According to r2SCAN on r2SCAN+rVV10 geometries, a Co atom (bonded to 5 C; one of 2 alike) of intact adsorbed dicobalt hexacarbonyl tert-butylacetylene on distorted form of the adsorbate-free c-TaN(100) surface (coverage 0.65 per nm²) (remark: the thin slab distorts; the surface is metastable, as it has a lower form; a lower magnetic state wasn't used; partly dissociated, with a bond stretched by over 18%) has a Bader charge of Co (ground state) of 0.54 e, a Bader charge of Co (with the core hole, counting its charge) of 0.36 e and an adsorbate's gain of Bader electrons with the core hole (which overstates the charge transfer) of 0.86.